Simulation summary

## titanium molybdenum tin sulfide TiMo2SnS8 [C2/m, no. 12]
PBEsol results
unit-cell parameter a: 11.45 Å
lattice parameter b: 6.461 Å
unit-cell parameter c: 7.375 Å
mass per unit volume: 4.355 g/cm³
mean nearest-neighbour (NN) spacing: 2.414 Å
β (conventional cell): 120.7 deg

## lanthanum lutetium aluminum oxide LaLuAl2O6 [I-42m, no. 121], biaxially strained by +1.5% in the (001) plane
PBE results
unit-cell parameter a: 5.372 Å
unit-cell parameter c: 7.482 Å
mass per unit volume: 7.134 g/cm³
mean nearest-neighbour (NN) spacing: 2.005 Å
shortest Al–neighbor distance in the first coordination shell: 1.870 Å
largest Al–ligand distance in the first coordination shell: 1.952 Å

## gallium vanadate [Pmc21, no. 26]
PBE results
unit-cell parameter a: 2.884 Å
lattice parameter b: 4.892 Å
unit-cell parameter c: 9.754 Å
mass per unit volume: 4.457 g/cm³
mean nearest-neighbour (NN) spacing: 1.871 Å
shortest O–neighbor distance in the first coordination shell: 1.815 Å

## theta-TaN [P-6m2]
PBEsol results
unit-cell parameter a: 2.924 Å
unit-cell parameter c: 2.871 Å
mass per unit volume: 15.23 g/cm³
mean nearest-neighbour (NN) spacing: 2.216 Å
observed: a = 2.933, c = 2.864 Å (WC type, formed under pressure); TaN (ε, hexagonal, P-62m): density = 13800 kg/m³

## Ta2O5 [I4/mmm], at 10 GPa
PBEsol results
unit-cell parameter a: 5.219 Å
unit-cell parameter c: 9.105 Å
mass per unit volume: 5.916 g/cm³
mean nearest-neighbour (NN) spacing: 1.872 Å
smallest separation between any tantalum atom and another atom: 1.838 Å
observed: Ta2O5 (β (orthorhombic)) at ambient pressure: density = 8.18 g/cm³ (296 K)

## TiSi4C5 [P3m1, no. 156]
PBEsol results
unit-cell parameter a: 3.112 Å
unit-cell parameter c: 12.92 Å
mass per unit volume: 3.375 g/cm³
mean nearest-neighbour (NN) spacing: 1.901 Å

## strontium aluminum hafnium oxide SrAl2HfO6 [P4/mmm, no. 123], pressure: 6 GPa
PBE results
unit-cell parameter a: 3.674 Å
unit-cell parameter c: 7.357 Å
mass per unit volume: 6.957 g/cm³
mean nearest-neighbour (NN) spacing: 1.974 Å

## potassium tantalum niobium oxide K2TaNbO6 [P4/mmm, no. 123]
PBEsol results
unit-cell parameter a: 3.988 Å
unit-cell parameter c: 7.977 Å
mass per unit volume: 5.864 g/cm³
mean nearest-neighbour (NN) spacing: 2.157 Å
shortest Ta–neighbor distance in the first coordination shell: 1.994 Å
largest Ta–ligand distance in the first coordination shell: 1.997 Å

## Au-Ag-In compound AuAg2In3 [Amm2, no. 38], uniaxial [100] strain of -1%
LDA results
unit-cell parameter a: 4.362 Å
lattice parameter b: 3.296 Å
unit-cell parameter c: 16.16 Å
mass per unit volume: 10.82 g/cm³
mean nearest-neighbour (NN) spacing: 2.841 Å
shortest Au–neighbor distance in the first coordination shell: 2.832 Å

## aluminum vanadium nitride Al3V3N8 [Pm, no. 6]
PBEsol results
unit-cell parameter a: 7.481 Å
lattice parameter b: 3.176 Å
unit-cell parameter c: 7.788 Å
mass per unit volume: 3.495 g/cm³
mean nearest-neighbour (NN) spacing: 1.802 Å
β (conventional cell): 117.4 deg

## strontium gadolinium iron sulfide SrGd2FeS5 [I4/mcm, no. 140]
PBE+U results
unit-cell parameter a: 7.693 Å
unit-cell parameter c: 13.30 Å

## Zn6SeTe5 [P3m1, no. 156], uniaxial [1-100] strain of -2%
PBEsol results
unit-cell parameter a: 4.180 Å
unit-cell parameter c: 20.95 Å
mass per unit volume: 5.729 g/cm³
mean nearest-neighbour (NN) spacing: 2.565 Å
shortest Te–neighbor distance in the first coordination shell: 2.596 Å
largest Te–ligand distance in the first coordination shell: 2.637 Å

## platinum palladium silicide PtPdSi2 [Pmn21, no. 31], biaxially strained by +1.6% in the (001) plane
LDA results
unit-cell parameter a: 3.584 Å
lattice parameter b: 5.630 Å
unit-cell parameter c: 5.863 Å
mass per unit volume: 10.04 g/cm³
mean nearest-neighbour (NN) spacing: 2.423 Å
shortest Pt–neighbor distance in the first coordination shell: 2.431 Å

## cadmium zinc oxide CdZn3O4 [Cm, no. 8], biaxially strained by +1.5% in the (001) plane
PBE results
unit-cell parameter a: 11.05 Å
lattice parameter b: 6.852 Å
unit-cell parameter c: 7.967 Å
mass per unit volume: 5.670 g/cm³
mean nearest-neighbour (NN) spacing: 2.037 Å
shortest Zn–neighbor distance in the first coordination shell: 1.991 Å

## Co2Ni3Si10 [I4/mmm]
PBEsol results
unit-cell parameter a: 3.779 Å
unit-cell parameter c: 26.70 Å
mass per unit volume: 5.006 g/cm³
mean nearest-neighbour (NN) spacing: 2.292 Å

## Y2GaSn2As [Amm2], -2.4% uniaxial strain along [100]
PBE results
unit-cell parameter a: 6.019 Å
lattice parameter b: 4.442 Å
unit-cell parameter c: 10.74 Å
mass per unit volume: 6.474 g/cm³
mean nearest-neighbour (NN) spacing: 2.962 Å
shortest Y–neighbor distance in the first coordination shell: 2.928 Å